Computed values

crystal & symmetry & method & remark & compression modulus [GPa] \\
\hline
Fe6Sn3SiGe2 & P3m1 & PET-OMat-S (machine-learned potential) & - & 106 \\
Sc4InN5 & C2/m & PET-OMAD-S (machine-learned potential) & - & 195 \\
Mg4ZnO5 & C2/m & PBEsol & - & 166 \\
Al2TeSe & P-6m2 & PET-OMat-S+D3(BJ) (machine-learned potential) & - & 28 \\
TaNbC2 & C2/m & PET-OMat-S (machine-learned potential) & - & 297 \\
Cd3Hg2ZnTe6 & P3m1 & PET-OMat-S (machine-learned potential) & - & 34 \\
Li2SeS & P63mc & PET-OMat-S (machine-learned potential) & - & 34 \\
ZrTiAl2Sb2 & F222 & SevenNet-l3i5 (machine-learned potential) & - & 116 \\
InGaS3 & R32 & PET-MAD-S 1.6 (machine-learned potential) & - & 88 \\
Te2S & C2 & MACE-MPA-0+D3(BJ) (machine-learned potential) & doubtful: this method may have relaxed the cell to another structure than the given one & 57 \\
MnFe2Ni5 & Cmmm & SevenNet-l3i5 (machine-learned potential) & - & 131 \\
Cs2Ca2BrCl5 & I4/mmm & PBE & - & 23 \\
Na4MgTe2Br2 & I4/mmm & PBE & - & 23 \\
LuYOsAg & F-43m & PET-MAD-S 1.6 (machine-learned potential) & - & 96 \\
NaLi5CdCl8 & Immm & SevenNet-0+D3(BJ) (machine-learned potential) & - & 35 \\
Ti2SiGeN4O2 & P1 & PBEsol & - & 94 \\